| compound | symmetry | theory | remark | result |
|---|---|---|---|---|
| monoclinic RbCrIO6 | C2, monoclinic | DFT (r2SCAN) | - | elastic constant (C11) 183 GPa; elastic constant (C12) 78.6 GPa; elastic constant (C13) 20.0 GPa; elastic constant (C22) 166 GPa; elastic constant (C23) 19.0 GPa; elastic constant (C33) 53.8 GPa |
| TlSCN | Pbcm | DFT (r2SCAN) | - | elastic constant (C44) 9.2 GPa; elastic constant (C55) 8.7 GPa; elastic constant (C66) 11.2 GPa |
| rhombohedral FePd2Ag | R-3m, rhombohedral | DFT (r2SCAN) | - | elastic constant (C11) 228 GPa; elastic constant (C12) 112 GPa; elastic constant (C13) 106 GPa; elastic constant (C33) 260 GPa; elastic constant (C44) 43.0 GPa; elastic constant (C14) 23.3 GPa |
| monoclinic Ca2Rh2In3Sn | Cm, monoclinic | DFT (r2SCAN) | - | elastic constant (C46) 0.3 GPa |
| rhombohedral ScWC2 | R-3m, rhombohedral | DFT (r2SCAN) | - | elastic constant (C11) 543 GPa; elastic constant (C12) 124 GPa; elastic constant (C13) 152 GPa; elastic constant (C33) 492 GPa; elastic constant (C44) 203 GPa; elastic constant (C14) 36.0 GPa |
| orthorhombic Nb2Ga3 | Fdd2, orthorhombic | DFT (r2SCAN) | - | elastic constant (C11) 271 GPa; elastic constant (C12) 97.3 GPa; elastic constant (C13) 110 GPa; elastic constant (C22) 281 GPa; elastic constant (C23) 108 GPa; elastic constant (C33) 231 GPa |
| tetragonal CsCO | I4/mmm, tetragonal | DFT (r2SCAN) | elastically unstable | elastic constant (C11) 44.2 GPa; elastic constant (C12) 29.5 GPa; elastic constant (C13) 10.9 GPa; elastic constant (C33) 76.7 GPa; elastic constant (C44) -4.1 GPa; elastic constant (C66) 23.5 GPa |
| Sr2ScCrAsO3 | P4/nmm | DFT (r2SCAN) | - | elastic constant (C11) 151 GPa; elastic constant (C12) 75.6 GPa; elastic constant (C13) 58.8 GPa; elastic constant (C33) 120 GPa; elastic constant (C44) 56.0 GPa; elastic constant (C66) 68.5 GPa |
| Y3PtZn3 | Imm2 | DFT (r2SCAN) | - | elastic constant (C11) 84.1 GPa; elastic constant (C12) 54.8 GPa; elastic constant (C13) 55.4 GPa; elastic constant (C22) 115 GPa; elastic constant (C23) 64.3 GPa; elastic constant (C33) 117 GPa |
| orthorhombic La2PdZn3 | Pmm2, orthorhombic | DFT (r2SCAN) | - | elastic constant (C44) 16.3 GPa; elastic constant (C55) 15.0 GPa; elastic constant (C66) 14.8 GPa |
| orthorhombic Ca2C3 | Fdd2, orthorhombic | DFT (r2SCAN) | elastically unstable | elastic constant (C44) -18.6 GPa; elastic constant (C55) -14.0 GPa; elastic constant (C66) 21.7 GPa |
| triclinic Sr2P2S6·10H2O | P-1, triclinic | r²SCAN+rVV10 | - | elastic constant (C44) 7.9 GPa; elastic constant (C55) 9.2 GPa; elastic constant (C66) 11.7 GPa; elastic constant (C14) 0.5 GPa; elastic constant (C15) -0.8 GPa; elastic constant (C16) -3.7 GPa |